Formula  System  Theory  Remark  Arrhenius activation energy of molecular desorption at 250 °C [eV]  log10 of the attempt frequency for molecular desorption in s⁻¹ at 250 °C  lg(k_des/s⁻¹), molecular desorption, T = 150 °C  lg(k_des/s⁻¹), molecular desorption, T = 250 °C  lg(k_des/s⁻¹), molecular desorption, T = 350 °C
amorphous SiO2 with 4.1 OH/nm²  dimethylbis(methylcyclopentadienyl)hafnium adsorbed on a full inhibitor layer of acetic acid (bound by AcOH + OH* → C2H3O2* + H2O; 3.4 per nm²), less one molecule per cell,, 1.45 nm² supercell  transition-state theory on r2SCAN+rVV10  not checked against measurements; one patch of a glass that a learned potential made; the slab has a lower form; with estimated vibrations  0.69  18.4  10.2  11.8  12.8